Computed values

Cl* on O-precovered, Co/Si-terminated CoSi(100) (10.2 O/nm²) (1.17 nm² cell) was studied in optB88-vdW//rev-vdW-DF2 (remark: the same calculation in rev-vdW-DF2 missed its lab check on clean surfaces; the surface itself rearranges; the layer rearranges into a lower form than its reference; the layer has a lower arrangement that the search missed; may include a further rebuilding of the surface), where its ΔE_ads (negative for stable adsorption) equals -3.79 eV and its change in adsorption energy relative to the clean surface (positive = weaker binding) equals -0.38 eV. HNMe2-adsorbed clean Mo(110) slab (coverage 0.89 per nm², intact) was studied in RPA@PBEsol//r2SCAN+rVV10 (remark: not checked against measurements), where its binding energy to the surface (negative if bound) equals -1.22 eV. A Si atom (bonded to 3 N at 1.76 to 1.84 Å; 1.4 Å from the defect's centre; 1.3 Å into the amorphous Si3N4 from the interface) at an O vacancy (charge 0; 0.4 Å into the amorphous Si3N4 from the interface) in a stack of SiO2 on Si3N4 was studied in HSE06 ΔSCF (remark: atoms' shifts narrowly missed their lab check; one small model of the interface; the frozen core made Si's shifts 12% too large in test molecules), where its Si 2p core-level shift (CLS) referenced to the same atom in the defect-free cell equals -0.44 eV. Randomly placed Al atoms on Ni sites in Ni2Al3 (P-3m1) (3.0 per 100 lattice sites, or 8% of the Ni sites, atoms at rest, averaged over directions) was studied in r2SCAN + Kubo-Greenwood on PBEsol geometries (remark: not checked against measurements; the extrapolation to zero broadening is over 20% unsure), where its electrical resistivity in the T → 0 limit equals 16.1 uOhm cm and its specific residual resistivity of the defects ρ_0/c equals 5.4 μΩ cm per % of sites.